crystal & functional & remark & formation energy (against CH4(g), H2O(g) and H2(g)) [eV] \\
\hline
CCCHCHO adsorbed on Rh(100) & r2SCAN+rVV10//rev-vdW-DF2 & the same calculation in rev-vdW-DF2 missed its lab check & 4.61 \\